formula	system	method	remark	result
bare W(110)	C atom (bonded to H, 2 C and Ru; one of 4 alike) of intact adsorbed RuCp2, coverage 0.88 per nm²	RPBE ΔSCF on r2SCAN+rVV10 geometries	its lab check passed, but had no case like this; partly dissociated, with a bond stretched by over 18%	C 1s core-level binding energy relative to E_F (calibrated against one experimental peak) 284.47 eV
non-crystalline HfO2 carrying 6.7 fluorine atoms per nm² of surface	C atom (bonded to 3 H and C) of intact adsorbed EtSH, surface coverage 0.84 nm⁻²	HSE06 ΔSCF on r2SCAN+rVV10 geometries	its lab check passed, but had no case like this; one small patch, and a learned potential made the glass; the surface is metastable, as it has a lower form	C 1s binding energy (referenced to the vacuum level of the adsorbate-free surface, calibrated to one measured line) 290.64 eV
α-cristobalite SiO2 (101) with silanol number α_OH = 4.9 nm⁻² (single silanols)	C atom (in C5HCuF6O2; bonded to H and 2 C) of the adsorbed product of the step O-H* + Cu(hfac)2 → O-Cu(hfac)* + Hhfac, surface coverage 0.61 nm⁻²	r2SCAN ΔSCF on r2SCAN+rVV10 geometries	its lab check passed, but had no case like this; the product may have lower forms	C 1s binding energy (referenced to the vacuum level of the adsorbate-free surface, calibrated to one measured line) 291.14 eV
hydroxylated rutile-phase SnO2(110) with 4.7 on-top OH and 4.7 bridging OH per square nanometre	C atom (in C4H10Ga; bonded to 3 H and C; one of 2 alike) of the adsorbed product of the step O-H* + GaEt3 → O-GaEt2* + C2H6, surface coverage 0.78 nm⁻²	PBEsol ΔSCF on r2SCAN+rVV10 geometries	its lab check passed, but had no case like this; the product may have lower forms	C 1s binding energy (referenced to the vacuum level of the adsorbate-free surface, calibrated to one measured line) 289.43 eV
clean anatase-TiO2(101) slab	C atom (in C2H6N; bonded to 3 H and N; one of 4 alike) of the adsorbed product of the step Hf(NMe2)3* → Hf(NMe2)2* + NMe2* (earlier: Hf(NMe2)4 dissociates at its bond to NMe2), surface coverage 0.86 nm⁻²	PBEsol ΔSCF on r2SCAN+rVV10 geometries	its lab check passed, but had no case like this; the product may have lower forms	C 1s binding energy (referenced to the vacuum level of the adsorbate-free surface, calibrated to one measured line) 290.53 eV
Ru(0001) slab with H adatoms in threefold fcc sites at full monolayer coverage	C atom (in C16H40N4Ta, which has no bond to the surface; bonded to N and 3 C) of reacted Ta(NtBu)(NEt2)3 (turned into C16H40N4Ta (with H from the slab, with no bond to the surface)), surface coverage 0.63 nm⁻²	RPBE ΔSCF on r2SCAN+rVV10 geometries	its lab check passed, but had no case like this; other products may be lower; the hole is probably overscreened in this small cell; a charge-transfer final state, so the main line may lie higher	C 1s core-level binding energy relative to E_F (calibrated against one experimental peak) 287.52 eV
ZnO(0001) (wurtzite, hydroxylated, 5.6 bridging OH/nm²)	C atom (in C5H15N2Sn; bonded to 3 H and Sn) of the adsorbed product of the step O-H* + SnMe(NMe2)3 → O-SnMe(NMe2)2* + HNMe2, surface coverage 0.92 nm⁻²	HSE06 ΔSCF on r2SCAN+rVV10 geometries	its lab check passed, but had no case like this; the slab has an unscreened polarization field; the slab's own field lowers the top's lines by roughly 0.2 eV against the substrate's; the product may have lower forms	C 1s binding energy (referenced to the vacuum level of the adsorbate-free surface, calibrated to one measured line) 286.97 eV
β-Si3N4(0001) with 6.0 OH and 6.0 NH per nm²	C atom (in C12H33N4Zr; bonded to 3 H and N; C-N 1.45 Å) of reacted Zr(NEtMe)4 (turned into C12H33N4Zr (with H from the slab, on O)), coverage 0.67 per nm²	PBEsol ΔSCF on r2SCAN+rVV10 geometries	its lab check passed, but had no case like this; the surface is metastable, as it has a lower form; other products may be lower	C 1s binding energy (referenced to the vacuum level of the adsorbate-free surface, calibrated to one measured line) 290.50 eV
bare In0.5Ga0.5As (110) substrate	C atom (bonded to 3 H and O) of intact adsorbed MeOH, surface coverage 0.69 nm⁻²	PBEsol ΔSCF on r2SCAN+rVV10 geometries	its lab check passed, but had no case like this; the alloy is an ordered stand-in; less sure, as electrons probably drifted into a level that the hole pulls down	C 1s binding energy (referenced to the vacuum level of the adsorbate-free surface, calibrated to one measured line) 291.50 eV
surface-hydroxylated (0001) α-Al2O3 (areal density of bridging OH = 15.3 nm⁻²)	C atom (in a molecule with no bond to the surface; bonded to 3 H and Al; one of 3 alike) of intact adsorbed Al2Me6, surface coverage 0.73 nm⁻²	r2SCAN ΔSCF on r2SCAN+rVV10 geometries	its lab check passed, but had no case like this; partly dissociated, with a bond stretched by over 18%	C 1s binding energy (referenced to the vacuum level of the adsorbate-free surface, calibrated to one measured line) 287.41 eV
bare Mo(110) surface	C atom (bonded to 2 H, C and P) of intact adsorbed BuPO3H2, surface coverage 0.65 nm⁻²	RPBE ΔSCF on r2SCAN+rVV10 geometries	its lab check passed, but had no case like this; a charge-transfer final state, so the main line may lie higher	C 1s core-level binding energy relative to E_F (calibrated against one experimental peak) 286.12 eV
bare GaN (10-10) substrate	C atom (bonded to H and 2 C; C-C 1.38 to 1.39 Å; one of 2 alike) of intact adsorbed pyridine, surface coverage 1.01 nm⁻²	r2SCAN ΔSCF on r2SCAN+rVV10 geometries	its lab check passed, but had no case like this; less sure, as electrons probably drifted into a level that the hole pulls down	C 1s binding energy (referenced to the vacuum level of the adsorbate-free surface, calibrated to one measured line) 291.04 eV
bare AlN(10-10)	C atom (bonded to O and Mo; C-O 1.14 Å, C-Mo 2.06 Å; one of 2 alike) of intact adsorbed Mo(CO)6, coverage 1.08 per nm²	HSE06 ΔSCF on r2SCAN+rVV10 geometries	its lab check passed, but had no case like this; a bond of the surface opens	C 1s binding energy (referenced to the vacuum level of the adsorbate-free surface, calibrated to one measured line) 291.04 eV